Calculated properties

LaPdCuSn2 [P4/nmm], (100) surface, 4.5 Å film by PBEsol → E_vac − EF 4.2 eV
As1 S1 Zr1(100) [Immm, no. 71], slab thickness = 7.2 Å by r2SCAN → E_vac − EF 4.3 eV
Ag2 Co3 Cu2(100) [I4mm, no. 107], slab thickness = 6.6 Å by r2SCAN → E_vac − EF 4.3 eV
Ir1 O3(11-20) [R-3c, no. 167], slab thickness = 4.8 Å by vdW-DF2 → E_vac − EF 6.9 eV
Zr3PtNi2Zn3 [P-62m], (10-10) surface, 6.0 Å film by HISS → E_vac − EF 3.6 eV
Ni5 Pd2 Pt2(100) [C2/m, no. 12], slab thickness = 10.4 Å by HISS → E_vac − EF 4.5 eV
ordered Ba₀.₅Sr₀.₅Al(110) [Cmcm, no. 63], slab thickness = 8.8 Å by HSEsol → E_vac − EF 2.8 eV
Fe4 Pd3 Pt2(100) [C2/m, no. 12], slab thickness = 12.0 Å by HSE06 → E_vac − EF 4.3 eV
BaMgCu2 [P63/mmc], (11-20) surface, 9.0 Å film by SOGGA → E_vac − EF 2.9 eV
Al5 Co1 Cu4(100) [C2/m, no. 12], slab thickness = 15.0 Å by WC → E_vac − EF 4.2 eV
As2 La1 U1(110) [P4/mmm, no. 123], slab thickness = 11.8 Å by PBEsol+D3(BJ) → E_vac − EF 3.4 eV
Al4 Au1 Pd1(101) [P4/mmm, no. 123], slab thickness = 10.3 Å by HSE06 → E_vac − EF 4.1 eV